First-principles data

TiVO4 (Pmma, no. 51), (100) surface plane, 3.8-Å-thick slab
functional: r²SCAN+D3(BJ)-ATM
density of states within about 0.2 eV of the Fermi level: 0.242 states/eV per atom
spin polarisation near the Fermi level: 96.55 %

Au3In5Sn (Imm2)
functional: r2SCAN
formation energy: -0.27 eV/atom

Cd2Zn4S2TeSe3 (Cm)
functional: PBEsol
energy of mixing from CdZn2STe2 and CdZn2SSe2 in the P3m1 structure: 4.756 meV/atom

HfZrO4 (I41/a), neutral Hf vacancy, 24-atom cell
functional: PBEsol
mean outward shift of the defect site's first shell of neighbours: 0.282 Å
largest shift of a host atom: 0.376 Å

HfCoAl5 (P4/mmm, no. 123), neutral Al_Hf, 28-atom simulation cell, with respect to the elemental phases
functional: r2SCAN
formation energy: 2.47 eV

Sc5SbTe4 (I4/m, no. 87), (001) surface plane, 8.7-Å-thick slab
functional: HISS
density of states within about 0.2 eV of the Fermi level: 0.493 states/eV per atom

CuBC4N4 (P-43m, no. 215), Sb_Cu, on 1 of 4 sublattice sites
functional: DD-RSH-CAM
theoretical widest gap near the Fermi level: 3.590 eV
theoretical gap between filled and empty levels: 3.590 eV

ScI3 (R-3, no. 148), atomically thin sheet, layer count 1
functional: HISS
ionization energy: 7.28 eV